aqueous [Al(C6H8N3O2)(H2O)3]²⁺, octahedral, singlet, ligand bound by 1 amine N, 1 carboxyl O and 1 ring N, protonated at ring N; ligand, in any protonation state: L-histidinate by ωB97M-V/SMD//B3LYP-D4 with no outer waters → Wiberg bond order from Al to the ligand's carboxyl O 0.43, Wiberg bond order from Al to the ligand's ring N 0.42, Wiberg bond order from Al to the ligand's amine N 0.36, lowest Wiberg bond order from Al to water 0.35, highest Wiberg bond order from Al to water 0.37
[Al(C7H3NO4)(H2O)3]+ (solvent: water), octahedral, singlet, ligand bound by 2 carboxyl O and 1 ring N; ligand, in any protonation state: dipicolinate by ωB97M-V/SMD//B3LYP-D4 with no outer waters → Wiberg bond order from Al to the ligand's carboxyl O 0.41, Wiberg bond order from Al to the ligand's ring N 0.34, lowest Wiberg bond order from Al to water 0.36, highest Wiberg bond order from Al to water 0.38
[Al(C4H5O6)(H2O)4]²⁺ dissolved in water, octahedral, singlet, ligand bound by 1 alcohol OH and 1 carboxyl O, protonated at alcohol O, carboxyl O and coordinated alcohol O; ligand, in any protonation state: L-tartrate by ωB97M-V/SMD//B3LYP-D4 with no outer waters → Wiberg bond order from Al to the ligand's carboxyl O 0.44, Wiberg bond order from Al to the ligand's alcohol OH 0.36, lowest Wiberg bond order from Al to water 0.36, highest Wiberg bond order from Al to water 0.38
[Al(C2H5NO2)(OH)(H2O)4]²⁺ dissolved in water, octahedral, singlet, ligand bound by 1 carboxyl O, protonated at amine N; ligand, in any protonation state: glycinate by ωB97M-V/SMD//B3LYP-D4 with no outer waters → Wiberg bond order from Al to the ligand's carboxyl O 0.41, Wiberg bond order from Al to hydroxide 0.59, lowest Wiberg bond order from Al to water 0.33, highest Wiberg bond order from Al to water 0.36
[Al(C3H7NO2)(OH)(H2O)4]²⁺ dissolved in water, octahedral, singlet, ligand bound by 1 carboxyl O, protonated at amine N; ligand, in any protonation state: L-alaninate by ωB97M-V/SMD//B3LYP-D4 with no outer waters → Wiberg bond order from Al to the ligand's carboxyl O 0.40, Wiberg bond order from Al to hydroxide 0.59, lowest Wiberg bond order from Al to water 0.33, highest Wiberg bond order from Al to water 0.35
[Al(C4H2O4)(H2O)4]+ (solvent: water), octahedral, singlet, ligand bound by 2 carboxyl O; ligand, in any protonation state: maleate by ωB97M-V/SMD//B3LYP-D4 with no outer waters → Wiberg bond order from Al to the ligand's carboxyl O 0.46, lowest Wiberg bond order from Al to water 0.34, highest Wiberg bond order from Al to water 0.35